[LDA] tetragonal Mg4SnS3Te2 [I4mm, tetragonal]: volume = 21.7 Å³ per atom
[LDA] orthorhombic Li4TiO4 (lithium orthotitanate) [Cmcm, orthorhombic], sheared by +2.25% between the [001] and [010] axes (remark: doubtful): reciprocal of the direction-averaged inverse hole effective mass = 2.304 m₀
[PBE] Mg7V [I4/mmm]: unit-cell edge length a = 6.280 Å, unit-cell edge length c = 8.714 Å, density = 2.136 g/cm^3, mean nearest-neighbour distance = 3.111 Å, shortest Mg–neighbor distance in the first coordination shell = 3.111 Å, longest Mg bond length in the first coordination shell = 3.140 Å
[HSE06@PBE] Zn3SO2 [Cmc21], +1% biaxial strain in the (001) plane (remark: doubtful: the step to a band edge, which was taken from another method's bands, may not hold here): calculated electronic band gap = 2.62 eV
[PBEsol] Pb3HfTi2O9 [Cmmm], at 4 GPa: CBM effective mass = 0.69 m₀
[PET-OMAD-S+D3(BJ) (machine-learned potential)] InAlSb2 [P3m1], +1% biaxial strain in the (0001) plane: lowest Γ-point phonon frequency excluding acoustic modes (imaginary reported as negative) = 36.60 cm^-1
[MACE-MPA-0 (machine-learned potential)] NbGe2 [Fddd]: bulk modulus = 181 GPa
[r2SCAN] tetragonal MgLaInO4 [I4mm, tetragonal]: density = 6.426 g/cm^3, mean nearest-neighbour distance = 2.012 Å, unit-cell edge length a = 3.850 Å, unit-cell edge length c = 11.92 Å, average distance from the In site to its 9 nearest neighbors = 2.550 Å
[rev-vdW-DF2] monoclinic SnWS2Se2 [P2/m, monoclinic], under 4 GPa: longest S bond length in the first coordination shell = 2.661 Å, volumetric change = -8.231 %
[optB88-vdW] monoclinic ordered WS0.5Se1.5 [P2/m, monoclinic], biaxially strained by -1% in the (001) plane: volume = 20.4 Å³ per atom
[MACE-MPA-0 (machine-learned potential)] orthorhombic FeCo7 [Pmm2, orthorhombic]: Voigt–Reuss–Hill shear modulus = 74.11 GPa, polycrystalline Young's modulus (Hill) = 195.3 GPa, Poisson's ratio (Voigt–Reuss–Hill average) = 0.318, longitudinal acoustic velocity (polycrystalline average) = 5.614 km/s, transverse sound velocity v_t of the polycrystalline aggregate = 2.901 km/s, Debye temperature from elastic constants = 434.3 K
[PBEsol] rhombohedral Ag2Mn3VO8 [R-3m, rhombohedral]: average DOS within approximately ±0.4 eV of the Fermi level = 0.516 states/eV per atom, electron spin polarization in an energy window around E_F = 7.15 %, maximum site-projected spin moment = 2.779 μB
[MACE-MPA-0+D3(BJ) (machine-learned potential)] RbLiTa2O6 [Fm-3m]: Voigt–Reuss–Hill shear modulus = 115.5 GPa, polycrystalline Young's modulus (Hill) = 288.1 GPa, elastic stiffness coefficient c11 = 407.3 GPa, elastic stiffness coefficient c12 = 81.49 GPa, elastic stiffness coefficient c44 = 91.42 GPa, Poisson's ratio (Voigt–Reuss–Hill average) = 0.247
[PBEsol] hexagonal Ru9Rh [P-6m2, hexagonal], biaxially strained by -2% in the (0001) plane: average DOS within approximately ±0.2 eV of the Fermi level = 0.791 states/eV per atom, E_strain = 26.11 meV atom⁻¹, mean biaxial stress (tension positive) = -16.34 GPa
[PBE] monoclinic TiSiC2 [Cm, monoclinic], biaxially strained by +1.2% in the (001) plane: reciprocal of the direction-averaged inverse hole effective mass = 0.909 m₀, E_strain = 3.513 meV atom⁻¹, mean biaxial stress (tension positive) = 3.921 GPa
[PET-OMat-S (machine-learned potential)] monoclinic GaAlO3 [Cm, monoclinic], biaxially strained by +1.5% in the (001) plane: E_strain = 5.291 meV atom⁻¹, mean biaxial stress (tension positive) = 5.355 GPa